Computed values

r2SCAN run on Al substituting for Si at the (211) twin boundary in C11b WSi2, substituting for Si 1.2 Å from the boundary plane, one solute atom per 0.85 nm² (remark: not checked against measurements) finished: energy change on moving the solute from a substitutional site in bulk WSi2 to the segregation site = 0.12 eV
PBEsol run on Mo substituting for W at the coincidence interface of tetragonal WSi2(110) with Ti-terminated TiN(111), 1 solute per 0.71 nm², 4:9 surface unit cell match, twist angle 0.2°, TiN strain 1.2% and 0.4% (remark: not checked against measurements; an idealized interface, with no sites tried inside the TiN) finished: solute segregation energy to the energetically preferred site from a substitutional site in bulk WSi2 (negative if bound) = -0.06 eV